Formula  Symmetry  System  Functional  Remark  Ionization potential [eV]
Sb2Se2Te  R3m  sheet, 3 layers  r2SCAN+D3(BJ)  doubtful  5.6